Simulation summary

AlClI₃(ads) → AlClI₂(ads) + I(ads) on Al/Cu-terminated η2-CuAl(001) in the b < c < a axis setting by r2SCAN+rVV10//rev-vdW-DF2 (remark: this method puts whole depositions too far uphill) -> surface reaction energy ΔE, each adsorbate in its own cell -0.20 eV
reaction AlH(CH3)2* → AlH(CH3)* + CH3* on Al-terminated γ-TiAl(110) precovered with 3.7 CH3CH(CH3)O per nm², 1.37 nm² cell by r2SCAN+rVV10//rev-vdW-DF2 (remark: this method puts whole depositions too far uphill; an adsorbed state may be short-lived; the layer rearranges into a higher form than its reference, and a lower one may exist; the search may have missed a lower arrangement of the layer; the slab's lower magnetic state isn't used) -> surface reaction energy ΔE, each adsorbate in its own cell -0.67 eV
decomposition of surface-bound HCOOH to surface-bound HCOO and H on Ru(0001) with 4.9 coadsorbed C₂H₅ per nm², 1.02 nm² cell by optB88-vdW//rev-vdW-DF2 (remark: not checked against measurements; the layer has a lower arrangement that the search missed; the search may have missed a lower arrangement of the layer) -> surface reaction energy ΔE, each adsorbate in its own cell -1.30 eV
the reaction CHCHCH* → C2H2* + CH* on Si/Ti-terminated C54-TiSi2(131) (axes a < b < c) by rev-vdW-DF2 (remark: not checked against measurements) -> surface reaction energy ΔE, each adsorbate in its own cell 0.02 eV